H in an interstitial position in zinc-blende AlAs (charge +1, Cs but nearly C3v symmetry, local vibrational mode: the highest of 6, mainly a stretch of As-H) was studied in DFT-r2SCAN (remark: rough, as the stretch pulls hard on its neighbours), where its change in harmonic wavenumber upon deuteration at the defect's H site equals -619.5 cm^-1 and its harmonic H/D frequency ratio with the defect's H replaced by D equals 1.408.

Within CCSD(T)//PBE0-D3(BJ), the gas-phase reaction PbH4 → PbH2 + H2 (remark: not checked against measurements) is found to have a H_TS − H_reactants at 298 K, single step of 160.4 kJ/mol.